Sc2Ni in Fd-3m / DFT-r2SCAN / elastic constant (C11): 123 GPa / elastic constant (C12): 73.8 GPa / elastic constant (C44): 36.2 GPa
monoclinic NiCrP₂O₈ in P2₁/m / r2SCAN+U / elastic constant (C46): 2.0 GPa
TaAu5 in P4/mmm / DFT-r2SCAN / elastic constant (C11): 205 GPa / elastic constant (C12): 143 GPa / elastic constant (C13): 153 GPa / elastic constant (C33): 189 GPa / elastic constant (C44): 43.4 GPa / elastic constant (C66): 27.0 GPa
monoclinic C₁₂H₉Cl₂N₅OZn₂ in C2/c / r2SCAN+rVV10 / elastic constant (C11): 21.9 GPa / elastic constant (C12): 12.3 GPa / elastic constant (C13): 19.7 GPa / elastic constant (C22): 48.7 GPa / elastic constant (C23): 11.2 GPa / elastic constant (C33): 98.1 GPa
orthorhombic ZnMgLa₂Te₅ in Cmc2₁ / r2SCAN+rVV10 / elastic constant (C44): 24.3 GPa / elastic constant (C55): 32.2 GPa / elastic constant (C66): 27.2 GPa
beta-B₂O₃ / DFT-r2SCAN / elastic constant (C11): 494 GPa / elastic constant (C12): 40.3 GPa / elastic constant (C13): 48.6 GPa / elastic constant (C22): 328 GPa / elastic constant (C23): 41.7 GPa / elastic constant (C33): 515 GPa
TmNiC2 in Amm2 / DFT-r2SCAN / elastic constant (C44): 147 GPa / elastic constant (C55): 96.0 GPa / elastic constant (C66): 88.8 GPa
orthorhombic Nd₄N₂Te₃ in Pnma / r2SCAN+rVV10 / elastic constant (C44): 20.0 GPa / elastic constant (C55): 25.7 GPa / elastic constant (C66): 16.4 GPa
monoclinic Sn₄Au₂Y₃ in C2/m / DFT-r2SCAN / elastic constant (C11): 93.3 GPa / elastic constant (C12): 75.8 GPa / elastic constant (C13): 36.4 GPa / elastic constant (C22): 136 GPa / elastic constant (C23): 48.2 GPa / elastic constant (C33): 129 GPa
monoclinic Sn₄Ba₃Ge₂ in C2/m / DFT-r2SCAN / elastic constant (C46): 7.5 GPa
rhombohedral MnNiS₃ in R-3 / DFT-r2SCAN / elastic constant (C11): 176 GPa / elastic constant (C12): 47.7 GPa / elastic constant (C13): 58.4 GPa / elastic constant (C33): 150 GPa / elastic constant (C44): 65.2 GPa / elastic constant (C14): -5.5 GPa
monoclinic ZnVO₇Se₂ in P2₁/c / r2SCAN+U / elastic constant (C44): 14.3 GPa / elastic constant (C55): 37.6 GPa / elastic constant (C66): 19.1 GPa / elastic constant (C15): 33.3 GPa / elastic constant (C25): -3.1 GPa / elastic constant (C35): 17.1 GPa
tetragonal RhFeZrSc in P4mm / DFT-r2SCAN / elastic constant (C11): 257 GPa / elastic constant (C12): 82.7 GPa / elastic constant (C13): 82.4 GPa / elastic constant (C33): 229 GPa / elastic constant (C44): 53.8 GPa / elastic constant (C66): 56.8 GPa
monoclinic Tl₄O₃ in P2₁/m / r2SCAN+rVV10 / elastic constant (C11): 47.4 GPa / elastic constant (C12): 21.3 GPa / elastic constant (C13): 16.4 GPa / elastic constant (C22): 84.4 GPa / elastic constant (C23): 20.7 GPa / elastic constant (C33): 52.5 GPa
orthorhombic AuPtRhY in Pmmm / DFT-r2SCAN / elastic constant (C11): 237 GPa / elastic constant (C12): 125 GPa / elastic constant (C13): 128 GPa / elastic constant (C22): 223 GPa / elastic constant (C23): 129 GPa / elastic constant (C33): 231 GPa
monoclinic SnCaI₄ in C2/m / r2SCAN+rVV10 / elastic constant (C44): 12.4 GPa / elastic constant (C55): 9.3 GPa / elastic constant (C66): 4.7 GPa / elastic constant (C15): -3.2 GPa / elastic constant (C25): 1.0 GPa / elastic constant (C35): -4.0 GPa